First-principles data

- LuAuSn in F-43m, no. 216: GGA-PBE lowest q = 0 optical phonon frequency ν_opt (minus sign if imaginary) 124.2 cm⁻¹
- 2H-SiC in P63mc, -0.75% biaxial strain in the (0001) plane: GGA-PBE lowest q = 0 optical phonon frequency ν_opt (minus sign if imaginary) 262.1 cm⁻¹
- AuRuV2O7 in C2, no. 5: PET-OMat-S (machine-learned potential) lowest q = 0 optical phonon frequency ν_opt (minus sign if imaginary) 76.79 cm⁻¹
- CdHgSSe in R3m, no. 160, +1.6% [0001] uniaxial strain: GGA-PBEsol lowest q = 0 optical phonon frequency ν_opt (minus sign if imaginary) 28.52 cm⁻¹
- MoSSe, sheet, +3.6% uniaxial strain along a shortest lattice vector: PET-OMAD-S (machine-learned potential) lowest q = 0 optical phonon frequency ν_opt (minus sign if imaginary) 195.5 cm⁻¹
- Th2PO2I in P4mm, no. 99: r2SCAN meta-GGA lowest q = 0 optical phonon frequency ν_opt (minus sign if imaginary) 58.57 cm⁻¹
- Ga2AlAs3 in Imm2, +4.5% biaxial strain in the (001) plane: GFN1-xTB (tight binding) lowest q = 0 optical phonon frequency ν_opt (minus sign if imaginary) 66.23 cm⁻¹
- SiC7 in P-43m, no. 215, +2.4% biaxial (001) strain at constant perpendicular cell length: MEAM (force field) lowest q = 0 optical phonon frequency ν_opt (minus sign if imaginary) 487.9 cm⁻¹